## the sublimation 1/2 Al2(NiPr2)2H4(s) → AlC6H16N(g), molecular crystal, space group C2/c, 2 formula units per primitive cell
rev-vdW-DF2 results
remark: this method missed its lab check on differences between like compounds; probably too high, as the crystal has no thermal expansion or disorder; a very soft mode may overstate the entropy and pressure
sublimation entropy ΔS_sub at 298 K and 1 bar: 221 J/(mol K)